Computed values

the decomposition of the NH adsorbate to H and N adatoms on ruthenium (10-15) was studied in optB88-vdW//rev-vdW-DF2 (remark: not checked against measurements), where its reaction energy (each species adsorbed separately) equals -0.27 eV. the H-transfer step from adsorbed CH2CHCHCHO to the Rh(211) surface, CH2CHCHCHO* → CH2CHCHCO* + H* was studied in RPBE//rev-vdW-DF2 (remark: not checked against measurements), where its reaction energy (each species adsorbed separately) equals 0.46 eV. Within r²SCAN+rVV10//rev-vdW-DF2, the reaction TaCp(NH)(CO)* → TaCpN(CO)* + H* on N-terminated ε-TaN(10-11) (remark: this method puts whole depositions too far uphill) is found to have a reaction energy (each species adsorbed separately) of -0.29 eV. the reaction AlH2(CH3CH(CH3)O)* → AlH2* + CH3CH(CH3)O* on Al-terminated γ-TiAl(110) was studied in rev-vdW-DF2 (remark: this method puts whole depositions too far uphill), where its reaction energy (each species adsorbed separately) equals 0.31 eV.